Computed values

compound & symmetry & case & method & remark & result \\
\hline
CdZnTe$_{2}$ & Pmc2$_{1}$, #26 & - & LDA+U & doubtful & mean electronic relative permittivity 8.710; long-wavelength refractive index (mean over directions) 2.951 \\
PdRb$_{2}$F$_{2}$Br$_{2}$ & Pmm2, #25 & - & HLE16 & - & mean electronic relative permittivity 2.428; long-wavelength refractive index (mean over directions) 1.558 \\
Cd$_{3}$Mg$_{2}$SSe$_{4}$ & R3m, #160 & +1.5% biaxial strain in the (0001) plane & PBEsol & doubtful & mean electronic relative permittivity 6.278; long-wavelength refractive index (mean over directions) 2.506 \\
RuBa$_{2}$H$_{6}$ & Fm$\bar{3}$m, #225 & - & EV93 & - & mean electronic relative permittivity 4.161; long-wavelength refractive index (mean over directions) 2.040; birefringence (extraordinary less ordinary index) 0.000 \\